formula, space group, case, functional, remark, result
Al6As2N3Sb, Cm, -, r2SCAN-L, -, DOS within ~0.4 eV of E_F 0.123 states/eV per atom
Ag3Al4Mg2Pd, P1, +1.6% [100] uniaxial strain, PBEsol, -, calculated energy gap 0.00 eV
Co4FeMn3, P4/mmm, -, PET-OMat-S (machine-learned potential), -, arithmetic mean of the Voigt and Reuss shear moduli 92.76 GPa; isotropic Young's modulus in the Voigt–Reuss–Hill (VRH) scheme 233.8 GPa; single-crystal elastic constant C11 252.4 GPa; single-crystal elastic constant C12 119.5 GPa; single-crystal elastic constant C13 117.4 GPa; single-crystal elastic constant C33 249.1 GPa
Cr3Mn2RuV2, Pmmm, -, PBEsol, doubtful, cell parameter a 2.871 Å; unit-cell edge length b 4.087 Å; length of lattice vector c 8.055 Å; theoretical density 8.234 g/cm³; average nearest-neighbor distance 2.449 Å
ordered Sc0.5In0.5N, R-3m, -, TPSS, -, m_e* 0.69 m_0
B4NiSc2, Ibam, with the lattice vectors of Sc2NiC4, PBEsol, -, DOS within ~0.4 eV of E_F 0.455 states/eV per atom
Ba2CoLiN, P4/mmm, on the lattice of Ba2CoAgN, PBEsol+DMFT, -, maximum long-time d-shell magnetic moment in the paramagnetic phase 0.596 Bohr magnetons; instantaneous d-shell moment (maximum over sites) 1.615 Bohr magnetons; mass enhancement m*/m 1.571
AlMgScTe4, I-4, -, HSE06, -, volume per atom 34.8 Å3/atom